First-principles data

ethyl alcohol adsorbed on bare TiC(100), coverage 0.82 per nm², intact
functional: r2SCAN+rVV10
shortest bond length between an O atom of the adsorbate and an Ti atom of the surface: 2.24 Å
largest change in C–O bond distance upon adsorption: 0.015 Å